We ran r2SCAN on a Zn atom (bonded to 5 O; 3.68 Å from the defect) at interstitial H (charge -1; as H on metal; nearest metals In at 1.9 Å, In at 2.2 Å, Ga at 2.6 Å, Ga at 2.6 Å and Zn at 2.8 Å) in InGaZnO4 in the amorphous state (remark: such values missed their lab check; a learned potential made the glass; usually not the lowest form at this charge) and found that its quadrupole coupling C_Q of ⁶⁷Zn is 42.9 MHz and its field-gradient asymmetry η is 0.40.
When a Zn atom (bonded to 3 O; 3.93 Å from the defect) at interstitial H (charge +1; as a hydroxyl; nearest metals Zn at 2.5 Å, Zn at 2.5 Å, Zn at 2.6 Å, Zn at 2.6 Å and Zn at 2.6 Å) in a-InZnO (In:Zn = 1:3) is calculated with HSE06 on r2SCAN geometries (remark: such values missed their lab check; a learned potential made the glass; includes a lasting rearrangement of the glass), the quadrupole coupling C_Q of ⁶⁷Zn is 48.3 MHz.
We ran LAK on r2SCAN geometries on a Zn atom (neighbours O at 1.94, 1.94, 2.03, 2.25 and 2.27 Å; nearest metal Zn at 2.94 Å; 2.42 Å from the defect) at interstitial H (charge +1; as a hydroxyl; nearest metals Zn at 2.4 Å, In at 2.5 Å, Zn at 2.6 Å, In at 2.6 Å and In at 2.7 Å) in a-InZnO (In:Zn = 1:1) (remark: such values missed their lab check; a learned potential made the glass) and found that its quadrupole coupling C_Q of ⁶⁷Zn is -23.1 MHz and its field-gradient asymmetry η is 0.79.
We ran HSE06 on r2SCAN geometries on a Zn atom (bonded to 4 O; 3.76 Å from the defect) at an O vacancy holding one H (charge +1; as H on metal; the missing O was bonded to 3 In; nearest metals In at 2.0 Å, In at 2.3 Å, In at 2.5 Å, Zn at 3.6 Å and In at 3.7 Å) in amorphous In-Ga-Zn oxide (In:Ga:Zn = 3:1:2) (remark: such values missed their lab check; a learned potential made the glass) and found that its quadrupole coupling C_Q of ⁶⁷Zn is 26.4 MHz.
When a Zn atom (bonded to 4 O at 1.95 to 2.01 Å) in amorphous In-Ga-Zn oxide (In:Ga:Zn = 1:1:2) (defect-free, quenched sample 3) is calculated with r2SCAN with semicore states (remark: such values missed their lab check; a learned potential made the glass), the quadrupole coupling C_Q of ⁶⁷Zn is 14.4 MHz.
We ran r2SCAN with semicore states on a Zn atom (bonded to 4 O at 1.93 to 2.12 Å) in amorphous In-Ga-Zn oxide (In:Ga:Zn = 1:1:4) (defect-free, quenched sample 2) (remark: such values missed their lab check; a learned potential made the glass; the sign means little, as η is near 1) and found that its quadrupole coupling C_Q of ⁶⁷Zn is 20.5 MHz.
We ran LAK on r2SCAN geometries on a Zn atom (bonded to 4 O; 2.62 Å from the defect) at an O vacancy holding one H (charge -1; as H on metal; the missing O was bonded to 1 In, 1 Ga and 2 Zn; nearest metals Ga at 1.5 Å, Zn at 1.9 Å, Zn at 2.6 Å, In at 2.7 Å and Ga at 3.6 Å) in a-In–Ga–Zn–O with cation ratio In:Ga:Zn = 1:3:2 (remark: such values missed their lab check; a learned potential made the glass; it may ionize in a larger cell; metals trap two of the electrons, and in HSE06 such forms are almost never as stable as charge +1) and found that its quadrupole coupling C_Q of ⁶⁷Zn is -33.2 MHz.
We ran HSE06 on r2SCAN geometries on a Zn atom (bonded to 4 O at 1.84 to 2.11 Å) in a-InZnO (In:Zn = 1:5) (quenched, defect-free, sample ID 2) (remark: such values missed their lab check; a learned potential made the glass; the sign means little, as η is near 1) and found that its quadrupole coupling C_Q of ⁶⁷Zn is -33.0 MHz.
When a Zn atom (bonded to 4 O; 2.62 Å from the defect) at interstitial H (charge -1; as H on metal; nearest metals Zn at 1.7 Å, Zn at 1.7 Å, Zn at 2.6 Å, Ga at 2.6 Å and Zn at 3.4 Å) in a-GaZnO (Ga:Zn = 1:2) is calculated with LAK on r2SCAN geometries (remark: such values missed their lab check; a learned potential made the glass; usually not the lowest form at this charge), the quadrupole coupling C_Q of ⁶⁷Zn is -33.2 MHz.
When a Zn atom (bonded to 4 O; 2.63 Å from the defect) at interstitial H (charge -1; as a hydroxyl; nearest metals Ga at 2.3 Å, Ga at 2.4 Å, Zn at 2.6 Å, Zn at 2.6 Å and Zn at 2.6 Å) in a-In–Ga–Zn–O with cation ratio In:Ga:Zn = 2:1:1 is calculated with LAK on r2SCAN geometries (remark: such values missed their lab check; a learned potential made the glass; it may ionize in a larger cell; metals trap two of the electrons, and in HSE06 such forms are almost never as stable as charge +1), the quadrupole coupling C_Q of ⁶⁷Zn is -21.1 MHz.
We ran HSE06 on r2SCAN geometries on a Zn atom (bonded to 4 O; 3.79 Å from the defect) at an O vacancy (charge 0; the missing O was bonded to 4 Zn; nearest metals Zn at 1.4 Å, Zn at 1.9 Å, Zn at 1.9 Å, Ga at 3.3 Å and Zn at 3.5 Å) in a-GaZnO (Ga:Zn = 1:5) (remark: such values missed their lab check; a learned potential made the glass) and found that its quadrupole coupling C_Q of ⁶⁷Zn is -38.2 MHz.
We ran HSE06 on r2SCAN geometries on a Zn atom (bonded to 4 O; 3.89 Å from the defect) at an O vacancy (charge +2; the missing O was bonded to 2 In and 1 Zn; nearest metals Zn at 2.0 Å, In at 2.4 Å, In at 2.5 Å, In at 3.4 Å and In at 3.5 Å) in a-In–Ga–Zn–O with cation ratio In:Ga:Zn = 5:1:3 (remark: such values missed their lab check; a learned potential made the glass) and found that its quadrupole coupling C_Q of ⁶⁷Zn is 18.5 MHz.
We ran LAK on r2SCAN geometries on a Zn atom (bonded to 4 O; 3.12 Å from the defect) at interstitial H (charge -1; as a hydroxyl; nearest metals Zn at 2.5 Å, Ga at 2.5 Å, In at 2.6 Å, Zn at 2.6 Å and Zn at 2.9 Å) in a-In–Ga–Zn–O with cation ratio In:Ga:Zn = 1:3:6 (remark: such values missed their lab check; a learned potential made the glass; metals trap two of the electrons, and in HSE06 such forms are almost never as stable as charge +1; includes a lasting rearrangement of the glass) and found that its quadrupole coupling C_Q of ⁶⁷Zn is -25.5 MHz.
We ran HSE06 on r2SCAN geometries on a Zn atom (bonded to 4 O; 3.70 Å from the defect) at an O vacancy holding one H (charge -1; as H on metal; the missing O was bonded to 1 In, 1 Ga and 2 Zn; nearest metals In at 1.9 Å, Ga at 1.9 Å, Zn at 2.4 Å, Zn at 2.4 Å and Zn at 3.4 Å) in amorphous In-Ga-Zn oxide (In:Ga:Zn = 2:1:3) (remark: such values missed their lab check; a learned potential made the glass; it may ionize in a larger cell; metals trap two of the electrons, and in HSE06 such forms are almost never as stable as charge +1) and found that its quadrupole coupling C_Q of ⁶⁷Zn is -21.7 MHz.
When a Zn atom (bonded to 4 O at 1.92 to 1.99 Å) in a-In–Ga–Zn–O with cation ratio In:Ga:Zn = 2:1:2 (quenched, defect-free, sample ID 1) is calculated with HSE06 on r2SCAN geometries (remark: such values missed their lab check; a learned potential made the glass), the quadrupole coupling C_Q of ⁶⁷Zn is 16.2 MHz.